Simulation summary

BaSrBi2O2S3 in Cm / HSE06 / calculated bandgap energy: 2.3 eV
PdO2 in Pa-3 / r2SCAN / calculated bandgap energy: 0.0 eV
rhombohedral Sn₂BiSbTe₅ in R3m / BEEF-vdW (remark: doubtful: so small a gap may close between the k-points) / calculated bandgap energy: 0.1 eV
monoclinic Mn₂VO₄ in C2/m, using the Zn₂VO₄ cell parameters / HISS (remark: doubtful) / calculated bandgap energy: 2.8 eV
cubic YScRhNi in F4̄3m / HSE06 / calculated bandgap energy: 0.0 eV
Ba4TeSeH4 in Cmmm / HSE06 / calculated bandgap energy: 2.7 eV
cubic TiOsIrAl in F4̄3m / WC (remark: doubtful: the gap is so narrow that the bands may be crossed or inverted) / calculated bandgap energy: 0.0 eV
orthorhombic CSe₂ in Cmce, at 4.5 GPa / HISS / calculated bandgap energy: 2.0 eV
tetragonal CdZn₂STe₂ in I4̄m2, +1.5% uniaxial deformation along [001] / r2SCAN / calculated bandgap energy: 1.2 eV
triclinic Sr₄Zn₃HgAs₄ in P1 / SOGGA11 / calculated bandgap energy: 0.4 eV
tetragonal Si₃C in P4̄m2, under biaxial strain of +0.8% in the (001) plane / M06-SX / calculated bandgap energy: 0.0 eV
tetragonal YZn₂Ga₂ in I4/mmm, at 3 GPa / r2SCAN+SOC / calculated bandgap energy: 0.0 eV
CsRbLi4BiSb in Pmm2, at 8 GPa / MN15 / calculated bandgap energy: 2.5 eV
orthorhombic BaScAgTe₃ in Cmcm / HSE06 / calculated bandgap energy: 1.1 eV
rhombohedral Y₂In₂GaN₅ in R3̄m, (101̄0)-plane biaxial strain: -2.25%, cell clamped out of plane / evGW0@r2SCAN / calculated bandgap energy: 2.4 eV
MgCdSSe in Pmc21 / HSE06 / calculated bandgap energy: 2.9 eV
NbRhGe in F-43m / HSE06 / calculated bandgap energy: 1.4 eV
CsAsH in P-1 / TASK / calculated bandgap energy: 2.0 eV
cubic TiAuZn₂ in F4̄3m / HSE12 / calculated bandgap energy: 0.0 eV
Mg5ZnO6 in P-6m2, at 8 GPa / HSE06 / calculated bandgap energy: 4.6 eV
K2CuIrH6 in P-3m1 / evGW0@PBEsol / calculated bandgap energy: 3.7 eV
monoclinic Pb₂SnSeTe₂ in Cm / HSE06 / calculated bandgap energy: 0.6 eV
rhombohedral ScIn₃GaN₅ in R3m, under biaxial strain of -0.75% in the (0001) plane / MS2 / calculated bandgap energy: 0.5 eV
rhombohedral Mg₃Zn₄O₇ in R3m, under biaxial strain of +1% in the (0001) plane / PBEsol / calculated bandgap energy: 1.2 eV
ZrPtGa in P63/mmc / HISS+SOC / calculated bandgap energy: 0.0 eV
monoclinic ordered Bi₂Se₀.₅Te₂.₅ in C2/m / HSE06+D3(BJ) / calculated bandgap energy: 0.7 eV
cubic Ti₃Si in Pm3̄n, using the V₃Si cell parameters / HSE06 / calculated bandgap energy: 0.0 eV
cubic CaYRh₂ in Fm3̄m, using the CaYPt₂ cell parameters / HSE12s+SOC / calculated bandgap energy: 0.0 eV
monoclinic Cs₄H₂ClBr in P2/m, at 6 GPa / HSE06 / calculated bandgap energy: 3.9 eV
orthorhombic Hf₂TiGeO₈ in Cmmm, using the Hf₂SnGeO₈ cell parameters / PBEsol / calculated bandgap energy: 1.5 eV
trigonal Na₂LiRhH₆ in P3̄m1 / PBEsol+DMFT / calculated bandgap energy: 2.7 eV
tetragonal Au₅Pt in P4/mmm / PBEsol / calculated bandgap energy: 0.0 eV